Computed values

compound	case	functional	remark	forward barrier E<sub>a</sub>,fwd, referenced to the adsorbed reactant [eV]	ΔΔE_TS (covered − clean, each vs. gas phase) [eV]
N<sub>2</sub>H<sub>4</sub>* → NH<sub>2</sub>NH* + H* on Mo(110) precovered with 10.7 O/nm²	1.12 nm² cell	rev-vdW-DF2	this method missed its lab check on clean surfaces' barriers; the layer has a lower arrangement that the search missed; the barrier may be too high, as the path starts above the reactants' lowest state	1.03	0.22